RaCu2 in P6/mmm by r2SCAN → cell volume per atom 26.0 Å³/atom
CuIn₂Se₃I in P1, No. 1 by HSE06 → calculated direct gap E_g^dir 1.55 eV
Li₂B₂S₅ in Cmcm, No. 63 by r2SCAN → density ρ 1.82 g/cc, energy above the lowest-energy combination of other phases 7 meV atom⁻¹, cohesive energy per atom 4.19 eV atom⁻¹
Re₂BeSi in P4mm, No. 99 by PBEsol → logarithmically averaged phonon energy ħω_log 22.6 meV, twice the first moment of the Eliashberg function α²F(ω) 158 meV²